crystal	case	theory	remark	thermodynamically stable charge state for all Fermi levels in the SnO gap [e]
H-decorated V_O near the interface of amorphous Al2O3 on SnO(001)	within non-crystalline Al2O3, 1.1 Å from interface no. 1	HISS	one site in one model; shallow levels aren't counted; a nearby site is lower; a lower state of another sort isn't counted	1